## HfO2 (Pca21), In on Hf's site, charge +1, spin 1, about C1 symmetry, nucleus: O with 3 Hf at 2.06 to 2.15 Å, 2.73 Å from the atom with the most spin
PBEsol on HSE06 geometries results
remark: a lower, rearranged state exists; the electron may be partly the host's own
Fermi contact hyperfine coupling a$_{iso}$ of ¹⁷O: -2.25 MHz
axial component of the ¹⁷O hyperfine tensor, (A∥ − A$_{iso}$)/2: -5.96 MHz
quadrupolar coupling constant χ of oxygen-17: 0.86 MHz
∫(ρ↑ − ρ↓) dV over the atom's Voronoi cell: 0.075 electrons